Simulation summary

rev-vdW-DF2 predicts that a two-dimensional (2D) nanosheet of Hf3ZrS2Se4Te2 has an energy of mixing from Hf2SSe2Te and Zr2SSe2Te as such sheets of -0.093 meV/atom.